Simulation summary

We ran r²SCAN molecular dynamics on one impact of a neutral 50 eV Ne atom on fluorinated monoclinic HfO₂(1̄11) at a coverage of 18.3 F nm⁻² (perpendicular impact on a slab at 0 K, lateral offsets of 1.14 Å from F lying 1.0 Å above the uppermost host atom and 1.30 Å from Hf lying 0.5 Å below it, depth positive below that atom) (remark: one trajectory, not a mean) and found that its slab KE at t = 435 fs is 12.78 eV. We ran HSE06-D3(BJ)//r²SCAN+rVV10 on the etch step (*N)2Si(OH)2 + HF(g) → (*N)SiF(OH)2 + *NH (HF breaking the Si-N back bond; once the site has reacted with 1 H2O; the site also has a dative bond to *NH2) on β-Si₃N₄(0001) with surface group densities of 6.0 nm⁻² for NH₂ and 6.0 nm⁻² for NH (lateral cell size: 1.50 nm²) (remark: r2SCAN+rVV10 missed its lab check on barriers; a higher saddle may lie on the way; a lower path may exist; includes the relief of any strain from the step before) and found that its E_a (from the adsorbed state) is 1.41 eV and its transition-state energy relative to the separated reactants is 0.61 eV. We ran r²SCAN+rVV10 on O diffusion along the coincidence interface of Cu(111) with two sheets of graphene (supercell with 12:13 surface unit cells, rotation angle 16.1°, in-plane strains in graphene of -1.5% and -1.5%) (remark: the same calculation in r2SCAN missed its lab check; an idealized interface) and found that its interstitial O migration energy along [1̄01] is 0.39 eV and its interstitial O migration energy along [12̄1] is 0.39 eV. We ran r²SCAN on HSE06 geometries on Ti on Al's site next to Y on Al's site in wurtzite AlN (space group P63mc) (charge -1, spin 1, about Cs symmetry, nucleus: Ti with 5 N at 2.04 to 2.69 Å, part of the defect and with the most spin) and found that its N↑ − N↓ in the atom's Voronoi cell is 1.450 electrons. When D1a Ni₄W is calculated with PBEsol + Boltzmann transport (remark: the same calculation in r2SCAN missed its lab check), the phonon-limited electrical resistivity along a at 373 K is 40.9 μΩ cm, the electron-phonon resistivity at 373 K along [001] is 25.0 μΩ cm and the directionally averaged electron-phonon resistivity at 373 K is 33.8 μΩ cm. We ran binary-encounter-Bethe (BEB) theory on G0W0 levels//ωB97X-D3(BJ) on gaseous TaF4(SMe) (name: tetrafluoro(methanethiolato)tantalum) (remark: not checked against measurements) and found that its total electron impact ionisation cross-section at 12 eV is 0.296 Å², its total electron impact ionisation cross-section at 15 eV is 1.12 Å², its total electron impact ionisation cross-section at 20 eV is 3.84 Å², its total electron impact ionisation cross-section at 30 eV is 8.53 Å², its total electron impact ionisation cross-section at 50 eV is 12.9 Å² and its total electron impact ionisation cross-section at 70 eV is 14.4 Å². When interstitial germanium diffusion in hafnon (HfSiO₄) (path: the lowest for long-range travel along one line, charge +4) is calculated with DFT-r2SCAN (remark: depends on the cell's size; a rival form or path lies close; not checked against measurements), the lowest principal component of the activation elastic dipole tensor, transition state minus the orientation average of the ground state (positive if the crystal expands) is -6.7 eV, the middle principal value of the elastic dipole difference between the transition state and the orientational average of the ground state, positive for expansion is -4.4 eV and the maximum eigenvalue of the elastic dipole difference P_saddle − ⟨P_gs⟩, with ⟨ ⟩ the average over orientations (positive = expansive) is 7.0 eV. We ran PBE0-D3(BJ)/SMD//B3LYP-D4 on the aqueous oxidation of the Si-H bond of Si(SiH3)2F-H (a cluster model of silicon) by peracetic acid with HF (3 further explicit waters, etchant at 1 mol/L, its parts already together, multistep oxidation) (remark: this method missed its lab check; the change with temperature is unreliable) and found that its log10(k_Eyring/s⁻¹) per bond at 80 °C with 1 mol/L pre-associated etchant is -0.5. We ran DFT-HSE06 on lithium incorporated on the gallium sublattice neighboring the beryllium interstitial (Li_{Ga}–Beᵢ) in wurtzite GaN (space group P6₃mc) (spin magnetic moments of 1 and 0 μB in charge states +1 and 0, respectively) (remark: it has rearranged away from the named sites; the same atoms are lower as another defect) and found that its offset ΔQ of the potential energy curve minima for charge states +1 and 0 is 1.93 amu^½ Å and its largest single-atom relaxation between charge states +1 and 0 is 0.16 Å. When N on O's site with added H near the interface of amorphous Al2O3 on amorphous InGaZn4O7 (0.3 Å into the amorphous Al2O3 from interface 1) is calculated with TASK (remark: one site in one model; a metastable level in HSE06; the glass itself may hold the carrier; the same calculation in HSE06 missed its lab check), the +1/0 CTL referenced to the VBM of amorphous InGaZn₄O₇ is 0.17 eV. We ran rev-vdW-DF2 on O₂ on the (111) surface of iridium precovered with 7.8 CO species per nm² (periodic surface cell of 1.03 square nanometres) and found that its minimum bond length from adsorbed-species oxygen to surface iridium is 1.99 Å and its adsorbate O–O bond length is 1.42 Å. We ran ωB97M-V//r²SCAN+rVV10 on CO₂ adsorbed on F-terminated Si(100)-(2×1) with one F per dimer atom (coverage 0.85 × 10¹⁴ cm⁻², molecular state) (remark: not checked against measurements; at best metastable, as a reacted form is lower in r2SCAN+rVV10) and found that its adsorption energy, defined as E(adsorbate/surface) − E(surface) − E(free adsorbate) is -0.42 eV.